At the r2SCAN level, Pt at the Ru(0001)/O-terminated α-quartz SiO2(0001) coincidence interface (substitutional at the Ru site under greatest compression, 0.82 nm² per solute, 13:4 supercell matching, rotation 13.9°, in-plane strain in SiO2 of -0.9% and -0.9%) (remark: not checked against measurements; an idealized interface, with no sites tried inside the SiO2) shows a segregation energy from a substitutional site in bulk Ru (negative if bound) of 0.07 eV.

At the ωB97X-D3(BJ) level, the reactant-side complex (gas-phase protolysis, Pt(OH)Cl(CO)2 + H2O → Pt(OH)2(CO)2 + HCl) (multiplicity: singlet) shows a H-Cl distance (bond that the reaction forms) of 4.30 Å and a H-Cl Mayer bond order (bond that the reaction forms) of 0.00.

At the r2SCAN level, a substitutional Mg atom (Mg_{C}) in cubic diamond (carbon) (N↑ − N↓ equivalent to 2 μB at q = 0 and 1 μB at q = -1) (remark: this method missed its lab check) shows a transition level above valence band (0/-1) of 1.67 eV and a transition level below conduction band (0/-1) of 2.68 eV.

According to r2SCAN, interstitially incorporated Sb in H-containing amorphous SiBCN (8% H) (net charge 0, mean of the cells) (remark: the glass is a bond-switching model; the guest binds to a flaw of the glass in some cells) has a Bader charge of Sb (at the start of migration) of 0.51 e, a net spin moment (at the start of migration) of 1 μB, a distance from Sb to its nearest atom (at the start of migration) of 2.11 Å and a strain energy of the glass (at the start of migration) of 0.70 eV.